formula; space group; functional; remark; result
Cr6 Cu3 K1 O12; P-62m; r²SCAN; the magnetic order is undecided; magnetization M 0.73 μB/atom
B3 Ba1 Na1 O9 Tl2; R3; r²SCAN; -; atomic volume 12.4 Å³ per atom
As2 Se7 Sr10; C2/m; r²SCAN; -; formation enthalpy -2.08 eV atom⁻¹
Ir8 Li3 Si8 Ta5 Ti3; R3m; r²SCAN; -; computed smallest direct band-gap energy Eg,dir 0.69 eV
Ca1 Ni1 Si1; P4/nmm; a learned potential, on slabs that it relaxed and DFT didn't; -; "⟨γ⟩_Wulff (MLIP-relaxed slabs, not DFT-relaxed) 0.96 J/m2; relative area of the predominant {hkl} family on the equilibrium crystal shape (ECS), from MLIP-optimized slabs without DFT reoptimization 40 %; flatness of the Wulff polyhedron based on surface slabs relaxed only with a machine-learned force field 1.72; Wulff shape elongation (MLIP-relaxed slabs, no DFT relaxation) 1; equilibrium morphology sphericity (slabs optimised by ML potential, not by DFT) 0.87"
Cs2AgInCl6 double perovskite; -; DD-r²SCANH with spin-orbit coupling; -; DD-r2SCANH minimum direct gap minus fundamental gap 0.00 eV
C6 Hf1 Mo3 Sc1 V1(11-20) surface; P-6c2; r²SCAN; -; surface energy σ 2.63 J/m2
Pt4 Si7; R-3m; r²SCAN; -; atomic volume 16.0 Å³ per atom
Ca3CdO4; I4/mmm; r²SCAN; -; "crystal density 4.54 g/cm^3; E_compound − E_competing phases 0 meV atom⁻¹; cohesive energy 5.07 eV atom⁻¹"
Sc6Co2Ga; Immm; r²SCAN; -; bulk elastic modulus 75 GPa
Os1 S1 Te1; Pbca; r²SCAN+rVV10; -; "shear modulus μ 108 GPa; elastic modulus 265 GPa"
O8 Sn1 Sr6; Fm-3m; HSE; -; "computed smallest direct band-gap energy Eg,dir 4.07 eV; crystal density 4.95 g/cm^3; E_compound − E_competing phases 16 meV atom⁻¹"